First-principles data

Within r2SCAN, B substituting for Si complexed with N substituting for C in 4H-silicon carbide (4H polytype, charge 0, on the Si site with 4 C at 1.89 to 1.90 Å and the C site with 4 Si at 1.88 to 1.90 Å) (remark: such values missed their lab check) is found to have a C 1s core-electron binding energy shift ΔCEBE referenced to defect-free bulk (initial-state model, mean of 3 atoms at a distance of 2.2 Å from the defect centre) of 0.07 eV, a C 1s core-electron binding energy shift ΔCEBE referenced to defect-free bulk (initial-state model, mean of 4 atoms at a distance of 3.2 Å from the defect centre) of 0.08 eV and a C 1s core-electron binding energy shift ΔCEBE referenced to defect-free bulk (initial-state model, mean of 3 atoms at a distance of 4.0 Å from the defect centre) of -0.02 eV.
Within r2SCAN, Sn on a lattice site complexed with H at an interstitial site in diamond (carbon) (charge +1) (remark: such values missed their lab check) is found to have a C 1s XPS binding energy shift from the pristine host (initial-state approximation, one atom 0.5 Å away from the defect center) of 0.67 eV, a C 1s core-electron binding energy shift ΔCEBE referenced to defect-free bulk (initial-state model, mean of 2 atoms at a distance of 1.6 Å from the defect centre) of 1.59 eV, a C 1s XPS binding energy shift from the pristine host (initial-state approximation, one atom 1.7 Å away from the defect center) of 1.58 eV, a C 1s core-electron binding energy shift ΔCEBE referenced to defect-free bulk (initial-state model, mean of 3 atoms at a distance of 2.6 Å from the defect centre) of 1.12 eV, a C 1s core-electron binding energy shift ΔCEBE referenced to defect-free bulk (initial-state model, mean of 3 atoms at a distance of 2.8 Å from the defect centre) of -0.37 eV and an initial-state C 1s BE shift vs. pristine bulk (one atom at 3.0 Å from the defect center, lower-valued of 2 distinct environments there) of 0.80 eV.